We ran MACE-MPA-0 (machine-learned potential) on TaWMoN3 [R3, No. 146] and found that its lowest zone-centre optic mode frequency (negative when imaginary) is 92.57 cm⁻¹. We ran PBEsol on ordered Ge0.25Si0.75O2 [Cmmm, No. 65] (keeping the SnSi3O8 lattice) and found that its lowest zone-centre optic mode frequency (negative when imaginary) is 200.6 cm⁻¹, its orientationally averaged electronic relative permittivity ε_r,∞ is 3.909 and its zero-frequency electronic refractive index (directional average) is 1.977. We ran PBEsol on YAuO2 [P6_3/mmc, No. 194] (biaxial ε_∥ = +1%, (0001) plane) and found that its lowest zone-centre optic mode frequency (negative when imaginary) is 22.77 cm⁻¹, its orientationally averaged electronic relative permittivity ε_r,∞ is 5.621, its zero-frequency electronic refractive index (directional average) is 2.371 and its Δn (n_e − n_o) is -0.126. When SrAg2Al2 [P4/nmm] is calculated with PBEsol, the lowest zone-centre optic mode frequency (negative when imaginary) is 61.24 cm⁻¹. We ran MACE-MPA-0 (machine-learned potential) on Zn5CdGeO8 [Immm] and found that its lowest zone-centre optic mode frequency (negative when imaginary) is 55.91 cm⁻¹. We ran vdW-DF2 on CSe2 [Pa-3, No. 205] (P = 6 GPa) and found that its lowest zone-centre optic mode frequency (negative when imaginary) is 40.10 cm⁻¹. We ran SevenNet-0 (machine-learned potential) on NiAl2B2 [P4/mbm] and found that its lowest zone-centre optic mode frequency (negative when imaginary) is 118.3 cm⁻¹. When TaWN2 [P-6m2] is calculated with PBEsol, the lowest zone-centre optic mode frequency (negative when imaginary) is 128.9 cm⁻¹. We ran rVV10 on phenanthrene (C14H10) (P = 1.5 GPa) and found that its lowest zone-centre optic mode frequency (negative when imaginary) is 44.26 cm⁻¹. We ran PBEsol on AuBiO2 [P6_3/mmc, No. 194] and found that its lowest zone-centre optic mode frequency (negative when imaginary) is 12.42 cm⁻¹, its orientationally averaged electronic relative permittivity ε_r,∞ is 6.962, its strong-absorption edge at α = 10 × 10⁴ cm⁻¹ is 2.164 eV, its reflectivity R(λ = 589 nm) is 30.01 %, its real refractive index (589 nm) is 3.391 and its k at 589 nm is 0.315. When MgMnGe [P4/nmm, No. 129] is calculated with PBEsol, the lowest zone-centre optic mode frequency (negative when imaginary) is 127.1 cm⁻¹. We ran PET-OMat-S (machine-learned potential) on Y2Mn3CoSi4 [P-4m2, No. 115] and found that its lowest zone-centre optic mode frequency (negative when imaginary) is 118.7 cm⁻¹. We ran PET-OMat-S (machine-learned potential) on Hf4MnPd3 [P4/mmm, No. 123] and found that its lowest zone-centre optic mode frequency (negative when imaginary) is 39.96 cm⁻¹. When ordered GaScSe1.5Te1.5 [P2/m, No. 10] is calculated with rVV10, the lowest zone-centre optic mode frequency (negative when imaginary) is -89.78 cm⁻¹. When ZnHgSSe [P3m1] is calculated with Stillinger-Weber (force field), the lowest zone-centre optic mode frequency (negative when imaginary) is 68.92 cm⁻¹. We ran PBEsol on KNaLiCu3P2 [R3m, No. 160] and found that its lowest zone-centre optic mode frequency (negative when imaginary) is 95.49 cm⁻¹, its strong-absorption edge at α = 10 × 10⁴ cm⁻¹ is 1.129 eV, its real refractive index (589 nm) is 3.357, its real refractive index (193 nm) is 1.304 and its k at 193 nm is 1.658.